First-principles data

crystal, case, theory, remark, result
clean GaAs(110), "reaction H2Se(g) → SeH* + H* (dissociative adsorption; SeH goes to the Ga atom and H to the As atom) at two bonded surface atoms (bare Ga and bare As), 1.35 nm² cell", HSE06-D3(BJ)//r2SCAN+rVV10, not checked against measurements, "energy of adsorption before reaction, with negative values for bound states -1.03 eV; overall reaction energy, from the separated reactants to the product -1.28 eV"
In-substituted 3C-SiC (F-43m) at a doping level of 1.8×10²¹ atoms/cm³ (3.7% of C lattice positions), "ordered array of charge-neutral dopants, undoped r2SCAN cell parameters, dopant point group -43m", r2SCAN meta-GGA, not checked against measurements, net magnetic moment per dopant 0.91 Bohr magnetons
3C-SiC, "nearest-neighbor N(C)–C(Si) pair, 3C polytype, charge 0, spin 1/2, about C3v symmetry, nucleus: N with 3 Si at 1.77 Å, part of the defect, 2.72 Å from the atom with the most spin", r2SCAN on HSE06 geometries, in a test radical the isotropic part was over 25% off the all-electron value, isotropic part of the nitrogen-14 hyperfine tensor 15.6 MHz; ¹⁴N anisotropic hyperfine constant b (A∥ = a + 2b) 0.58 MHz
"GaN(0001), with OH on three in four of the top Ga atoms and H2O on the rest", "reaction O-H* + InMe3 → O-InMe2* + CH4 (first ligand exchange), 1.05 nm² cell", RPBE//r2SCAN+rVV10, r2SCAN+rVV10 missed its lab check on barriers; other bonds change too; the polar slab has an unscreened field, "Ea (relative to the adsorbed state) 0.43 eV; ETS relative to separated reactants 0.64 eV; reverse barrier from the adsorbed products 1.70 eV; maximum uphill energy along the full pathway through desorption, from any state to any later one 0.64 eV"